Crystal; Symmetry; System; experimental value; Theory; Remark; Result
polar orthorhombic (Pca21) HfO2 with Gd on 6.25% of the cation sites and compensating vacancies on 1.56% of the O sites; -; (111) film at -3% biaxial strain, one quasi-random Hf30Gd2O63 cell; -; LDA; not checked against measurements; "lattice parameter a 5.128 angstrom; cell parameter b 4.947 angstrom; lattice constant c 4.998 angstrom"
rutile polymorph of TiO2; -; (110) film strained 25% of the way to the lattice of SnO2, space group Ima2, the ideal rutile cell's axes a ≤ b; -; GGA-PBEsol; not checked against measurements; "lattice parameter a 4.595 angstrom; unit-cell edge length b 4.595 angstrom; lattice parameter c 3.007 angstrom; unit-cell volume per formula unit (V/Z) 31.75 Å^3; greatest deviation of any interaxial angle from 90° 1.0 degrees"
(10-10) 180° domain wall in wurtzite Al0.667Zn0.167Hf0.167N; -; zigzag IDB* wall, 1 random configuration, cell size 216 sites; -; r²SCAN+rVV10; -; "cell length a (monodomain) 3.221 angstrom; c-axis length of the single-domain crystal 5.020 angstrom"
wurtzite-type AlN with indium substituted on 4.17% and gadolinium on 4.17% of the cation sites; -; unstressed, disorder represented by a single Al44In2Gd2N48 quasirandom cell; -; r²SCAN+rVV10; not checked against measurements; "lattice parameter a 3.154 angstrom; lattice constant c 5.037 angstrom"
Tm-doped polar orthorhombic ZrO2 (Pca2₁) with Tm on 12.5% of cation sites and charge-compensating vacancies on 3.12% of O sites; -; unstressed, disorder represented by a single Zr28Tm4O62 quasirandom cell; -; HSE; "not checked against measurements; the polar phase is strongly distorted"; "lattice parameter a 5.255 angstrom; cell parameter b 5.103 angstrom; lattice constant c 5.130 angstrom"
Ca-doped polar orthorhombic ZrO2 (Pca2₁) with Ca on 3.12% of cation sites and charge-compensating vacancies on 1.56% of O sites; -; (001) film, in-plane biaxial strain -1%, a single quasi-random Zr31CaO63 configuration; -; r²SCAN+rVV10; not checked against measurements; "lattice parameter a 5.220 angstrom; cell parameter b 5.014 angstrom; lattice constant c 5.137 angstrom"
zb-GaN:B with B on 25% of cation sites; -; unstressed, disorder represented by a single Ga36B12N48 quasirandom cell; -; GGA-PBEsol; not checked against measurements; lattice parameter a 4.281 angstrom
perovskite SrTiO3 with 2 Hf for Ti in 8 formula units; -; one quasi-random cell, stress-free, space group Cmc21, pseudocubic axes a ≤ b ≤ c; -; LDA; "not checked against measurements; functionals give different space groups"; "lattice parameter a 3.903 angstrom; unit-cell edge length b 3.903 angstrom; lattice parameter c 3.905 angstrom; unit-cell volume per formula unit (V/Z) 59.49 Å^3; mean interoctahedral B–X–B bond angle 166.0 degrees; greatest deviation of any interaxial angle from 90° 0.2 degrees"
Gd-doped wurtzite GaN with Gd on 33.3% of cation sites; -; (0001) film, in-plane biaxial strain +2%, a single quasi-random Ga32Gd16N48 configuration; -; GGA-PBEsol; not checked against measurements; "lattice parameter a 3.473 angstrom; lattice constant c 5.235 angstrom"
polar orthorhombic (Pca21) HfO2 with Al on 6.25% of the cation sites and compensating vacancies on 1.56% of the O sites; -; (111) film at -1% biaxial strain, one quasi-random Hf30Al2O63 cell; -; r²SCAN; not checked against measurements; "lattice parameter a 5.224 angstrom; cell parameter b 4.999 angstrom; lattice constant c 5.023 angstrom"
Pca2₁ Hf0.5Zr0.5O2; -; (011) film, in-plane biaxial strain 0%, a single quasi-random Hf16Zr16O64 configuration; -; r²SCAN; not checked against measurements; "lattice parameter a 5.267 angstrom; cell parameter b 5.051 angstrom; lattice constant c 5.078 angstrom"
wurtzite ZnO with Li on 25% of the cation sites and Ga on 25% of the cation sites; -; stress-free, one quasi-random Zn24Li12Ga12O48 cell; -; HSE; not checked against measurements; "lattice parameter a 3.211 angstrom; lattice constant c 5.126 angstrom"
breithauptite (nickel monoantimonide); P63/mmc; -; a = 3.942, c = 5.155 Å (NiAs type (B8), 50 at.% Sb); r²SCAN; -; "lattice parameter a 3.9318 angstrom; lattice parameter c 5.1175 angstrom"
tetragonal Hf2 In1 Pd2; P4/mbm; -; -; GGA-PBEsol; the lattice has imaginary phonons at 295 K in one or more functionals; "lattice parameter a 7.4533 angstrom; lattice parameter c 3.3438 angstrom"
A15 Mo3Al; Pm-3n; -; a = 4.95 Å (A15); GGA-PBEsol; -; lattice parameter a 4.9201 angstrom
La-doped wurtzite Al0.67Sc0.33N with La on 8.33% of cation sites; -; unstressed, disorder represented by a single Al28Sc16La4N48 quasirandom cell; -; GGA-PBEsol; not checked against measurements; "lattice parameter a 3.333 angstrom; lattice constant c 5.075 angstrom"